Calculated properties

Crystal; Symmetry; Case; Method; Result; experimental value
KS; P6̄2m; Br dopant on a S site (site 2 of 2), 16.7% Br; DFT-PBE; "unit cell dimension a 8.509 Å; c 6.167 Å; mean dopant–nearest-neighbour distance 3.083 Å; per-atom volume change ΔV/V0 3.186 %"; -
Bi₃SbTe₆; Cm; -; PBE+D3(BJ); "unit cell dimension a 20.24 Å; cell length b 4.348 Å; c 7.540 Å; density 7.637 g/cm^3; average nearest-neighbor distance ⟨dNN⟩ 3.064 Å; conventional-cell β 97.09 deg"; -
BaSrTi2O6; Cm; -; DFT (LDA); "unit cell dimension a 5.534 Å; cell length b 5.531 Å; c 7.811 Å; density 5.788 g/cm^3; average nearest-neighbor distance ⟨dNN⟩ 2.068 Å; mean Sr–neighbor distance (12 nearest neighbors) 2.733 Å"; -
rock salt ScN; -; Sn dopant on a Sc site, 1 in 16; DFT-PBEsol; "unit cell dimension a 4.477 Å; ⟨dNN⟩ (dopant site, 6-fold coordination) 2.240 Å; per-atom volume change ΔV/V0 0.296 %"; -
Nb₄ZrHf₃N₈; P6̄m2; -; DFT-r2SCAN; "unit cell dimension a 6.091 Å; c 5.556 Å"; -
TiZrPb₂O₆; Cm; -; DFT-PBEsol; "unit cell dimension a 5.938 Å; cell length b 5.771 Å; c 7.931 Å"; -
In3AlGa2S3Se3; Cm; -; PBE+D3(BJ); "unit cell dimension a 6.588 Å; cell length b 11.41 Å; c 16.09 Å; density 4.634 g/cm^3; average nearest-neighbor distance ⟨dNN⟩ 2.490 Å; conventional-cell β 90.01 deg"; -
ScNaO₂; I4₁/amd; Zr dopant on a Sc site, 1 in 8; DFT-r2SCAN; "unit cell dimension a 4.420 Å; c 9.344 Å; ⟨dNN⟩ (dopant site, 6-fold coordination) 2.163 Å; per-atom volume change ΔV/V0 0.918 %"; -
BiCo₂Zr₂Sb; R3m; Pb dopant on a Bi site, 1 in 4; DFT-PBE; "unit cell dimension a 4.348 Å; c 21.44 Å; ⟨dNN⟩ (dopant site, 4-fold coordination) 2.710 Å; per-atom volume change ΔV/V0 0.098 %"; -
Si2GeSn; P3m1; B substituting for Si (next to 1 Si and 3 Sn), 1 in 18; DFT-PBE; "unit cell dimension a 4.069 Å; c 6.752 Å; ⟨dNN⟩ (dopant site, 4-fold coordination) 2.231 Å; per-atom volume change ΔV/V0 -2.728 %"; -
In₃NPAs; P3m1; -; DFT-PBE; "unit cell dimension a 4.060 Å; c 19.92 Å"; -
PdNa₂C₂; P3̄m1; Ir dopant on a Pd site, 1 in 6; DFT-r2SCAN; "unit cell dimension a 4.458 Å; c 5.225 Å; ⟨dNN⟩ (dopant site, 2-fold coordination) 1.964 Å; per-atom volume change ΔV/V0 0.697 %"; -
AlHfN; Pmn2₁; -; DFT-PBEsol; "unit cell dimension a 3.059 Å; cell length b 5.131 Å; c 4.972 Å"; -
WSSe; Cm; -; PBE+D3(BJ); "unit cell dimension a 12.66 Å; cell length b 3.218 Å; c 5.570 Å; density 8.743 g/cm^3; average nearest-neighbor distance ⟨dNN⟩ 2.447 Å; conventional-cell β 99.16 deg"; -
GeSi2O6; C222; -; DFT-PBEsol; "unit cell dimension a 5.143 Å; cell length b 9.049 Å; c 5.669 Å; density 2.830 g/cm^3; average nearest-neighbor distance ⟨dNN⟩ 1.630 Å; mean Si–neighbor distance (4 nearest neighbors) 1.618 Å"; -
TiC; P6₃/mmc; -; DFT-PBE; "unit cell dimension a 3.614 Å; c 4.287 Å"; a = 3.06 Å (hexagonal martensite, deformation-induced martensite)